First-principles data

Q: What does DFT-PBEsol give for the B3 BeTe(110) surface (thickness t = 13.9 Å)?
A: The E_surf is 0.5 J m-2.

Q: What does MACE-MPA-0 (machine-learned potential) give for the β-ZrSi(001) surface (thickness t = 17.0 Å)?
A: The E_surf is 1.9 J m-2.

Q: What does PET-OMAD-S (machine-learned potential) give for the (100) surface of Mg5ZnO6 [C2/m] (19.0 Å film)?
A: The E_surf is 0.9 J m-2.

Task: estimate the DFT-PBE result for the (010) surface of FeB-type YNi [Pnma] (4.1 Å film) (remark: doubtful: it includes the strain energy of another functional's geometry).
Answer: E_surf 1.2 J m-2

Q: What does rev-vdW-DF2 give for the (110) surface of Ta2MoCo [Fm-3m] (6.7 Å film) (remark: doubtful: it includes the strain energy of another functional's geometry)?
A: The E_surf is 2.8 J m-2.

Task: estimate the DFT-PBE result for the (111) surface of vacancy-ordered double perovskite Cs2SnCl6 [Fm-3m] (6.2 Å film).
Answer: E_surf 0.1 J m-2

Q: What does SevenNet-l3i5 (machine-learned potential) give for the ordered Sn0.2Ge0.8Te(010) surface [Cm] (thickness t = 6.3 Å) (remark: doubtful: the cell's symmetry or starting geometry may have kept it from a lower structure)?
A: The E_surf is 0.3 J m-2.

Task: estimate the PET-OMat-S (machine-learned potential) result for the ordered MgS0.5Se0.5(11-20) surface [P3m1] (thickness t = 6.2 Å).
Answer: E_surf 0.5 J m-2

Q: What does DFT (r2SCAN) give for the Zr2N(001) surface [P4_2/mnm] (thickness t = 6.6 Å)?
A: The E_surf is 2.3 J m-2.

Task: estimate the DFT (LDA) result for the ordered TiNiGe0.5Si0.5(100) surface [Pmn2_1] (thickness t = 3.6 Å).
Answer: E_surf 2.4 J m-2

Q: What does WC give for the Ge2Sb2Te5(010) surface [Cm] (thickness t = 6.1 Å) (remark: doubtful: it includes the strain energy of another functional's geometry)?
A: The E_surf is 0.2 J m-2.

Q: What does DFT-PBE give for the GaAl2P3(100) surface [I-4m2] (thickness t = 7.8 Å)?
A: The E_surf is 0.8 J m-2.

Q: What does PET-MAD-S 1.6 (machine-learned potential) give for the In2AlP2As(11-20) surface [P3m1] (thickness t = 6.2 Å)?
A: The E_surf is 0.7 J m-2.

Q: What does DFT-PBEsol give for the CuZnSn(110) surface [Fmmm] (thickness t = 9.1 Å) (remark: doubtful: it includes the strain energy of another functional's geometry)?
A: The E_surf is 1.0 J m-2.

Q: What does MEAM (force field) give for the (110) surface of L10 NiCu [P4/mmm] (10.5 Å film)?
A: The E_surf is 1.6 J m-2.

Task: estimate the DFT-PBEsol result for the (11-20) surface of WC-type MoN [P-6m2] (8.6 Å film) (remark: doubtful: it includes the strain energy of another functional's geometry).
Answer: E_surf 2.2 J m-2

Task: estimate the DFT-PBE result for the OsSnS(100) surface [Pmn2_1] (thickness t = 4.6 Å) (remark: doubtful: it includes the strain energy of another functional's geometry).
Answer: E_surf 1.3 J m-2

Task: estimate the rigid-ion Morse (force field) result for the rock-salt NiO(001) surface (thickness t = 12.3 Å).
Answer: E_surf 1.1 J m-2

Task: estimate the DFT-PBEsol result for the (001) surface of η-AuSn4 [Ccce] (6.5 Å film).
Answer: E_surf 0.6 J m-2

Task: estimate the PW91 result for the TiSiC2(11-20) surface [P6_3mc] (thickness t = 6.4 Å) (remark: doubtful: it includes the strain energy of another functional's geometry).
Answer: E_surf 2.1 J m-2

Q: What does AM05 give for the body-centered cubic Sr(311) surface (thickness t = 9.4 Å) (remark: doubtful: it includes the strain energy of another functional's geometry)?
A: The E_surf is 0.7 J m-2.

Q: What does r²SCAN+D3(BJ) give for the Ba2Ag2PBi(11-20) surface [P-6m2] (thickness t = 9.4 Å) (remark: doubtful: it includes the strain energy of another functional's geometry)?
A: The E_surf is 0.8 J m-2.

Q: What does DFT-PBEsol give for the TiO2(010) surface [Pnma] (thickness t = 5.6 Å)?
A: The E_surf is 0.3 J m-2.
Experiment gives TiO2 (rutile, P42/mnm) a mean surface energy of 2.2 J/m² (anhydrous surface).

Q: What does DFT-PBE give for the (010) surface of SiO2 [Cc] (4.4 Å film)?
A: The E_surf is 0.5 J m-2.
Measurements on SiO2 (amorphous) find a mean surface energy of 0.259 J/m² (296 K, surface in air, HF solution calorimetry).